Calculated properties

Crystal, Symmetry, System, Method, Remark, Result
monoclinic Lu₂Zr₂O₇, C2/m, electrons as charge carriers, HSE06 + spin-orbit coupling, -, maximum PF/τ at 300 K 2.9 ×10¹⁰ W/(m K² s); maximum PF/τ at 600 K 8.0 ×10¹⁰ W/(m K² s); maximum PF/τ at 900 K 14 ×10¹⁰ W/(m K² s)
orthorhombic KNa₂GaO₃, Pnma, -, r²SCAN, -, static dielectric constant 13
tetragonal InAlP₂, I4̄2d, -, r²SCAN, -, linear strain along a (%) per 1% increase in volume 0.34; percent change in lattice parameter c per 1% change in volume 0.33
monoclinic Eu₃(BO₃)₂, C2/c, -, r²SCAN, -, maximum phonon frequency 1323 cm^-1; highest zone-centre LO frequency 1323 cm^-1; phonon band center 433 cm^-1; Debye characteristic temperature from the first moment of the phonon spectrum 830 K; largest phonon band gap 282 cm^-1; zero-point energy 80.5 meV atom⁻¹
rhombohedral CoTiO₃, R3̄, T/K = 600, r2SCAN+U, -, frequency at 50% cumulative lattice thermal conductivity 79 cm^-1; frequency at 90% cumulative lattice thermal conductivity 238 cm^-1
tetragonal Cs₃CdCl₅, I4/mcm, hole transport, r2SCAN + spin-orbit coupling, "The holes are so heavy that they may hop rather than move in bands, which the calculation assumes", maximum PF/τ at 300 K 13 ×10¹⁰ W/(m K² s); maximum PF/τ at 600 K 11 ×10¹⁰ W/(m K² s); maximum PF/τ at 900 K 9.6 ×10¹⁰ W/(m K² s)
orthorhombic RuGa₂, Fddd, -, r2SCAN + spin-orbit coupling, "The undoped crystal's own electrons and holes change the coefficient by 10 μV/K or more up to 10¹⁹ per cm³ at 600 K and up to 10¹⁹ at 900 K, and the second set's often at heavier doping and lower temperature too. Those values hang on the gap, and on giving electrons and holes the same relaxation time. HSE06 gives these bands a gap of 0.59 eV", intrinsic carrier concentration at 300 K 1.2e+17 cm⁻³; intrinsic carrier concentration at 600 K 4.2e+18 cm⁻³; intrinsic carrier concentration at 900 K 1.8e+19 cm⁻³
tetragonal La₂GeMoO₈, I4̄, electrons as charge carriers, HSE06 + spin-orbit coupling, -, thermopower at 900 K for a doping level of 1e+18 cm⁻³ -796 uV/K; thermopower at 900 K for a doping level of 1e+19 cm⁻³ -598 uV/K; thermopower at 900 K for a doping level of 1e+20 cm⁻³ -400 uV/K; thermopower at 900 K for a doping level of 1e+21 cm⁻³ -204 uV/K
Sr3Al2Si2, Immm, -, HSE06 + spin-orbit coupling, -, relaxation-time-normalized electrical conductivity of the undoped crystal at 300 K 120 ×10¹⁸ per Ω m s; relaxation-time-normalized electrical conductivity of the undoped crystal at 600 K 120 ×10¹⁸ per Ω m s; relaxation-time-normalized electrical conductivity of the undoped crystal at 900 K 120 ×10¹⁸ per Ω m s
monoclinic Eu(OH)I, C2/m, -, r²SCAN, without LO-TO splitting, highest optical phonon frequency at Γ 3745 cm^-1
SrCaZnSbAs, Cmc21, -, r2SCAN+rVV10, -, formation energy per atom -1.1 eV/atom
monoclinic Cs₂NaVF₆, C2/m, -, r2SCAN+U and HSE06, -, static dielectric constant 6